| Compound | Symmetry | Method | m*_DOS,h [m₀] | Effective density of states in the valence band at 300 K [cm^-3] | Energy spacing of the two uppermost valence bands [eV] |
|---|---|---|---|---|---|
| CuC5N2H5I | P-1 | r²SCAN+rVV10 | 4.2 | 2.1e+20 | 0.16 |